First-principles data

According to MN15-L, MnNiO2 (Cmmm, #65) (remark: doubtful) has a magnetic moment per atom of 1.65 μ_B/atom. According to r2SCAN meta-GGA, YAlN2 (P3m1) (-0.5% biaxial strain in the (10-10) plane) (remark: without LO-TO splitting) has a highest Γ-point phonon frequency of 732 1/cm.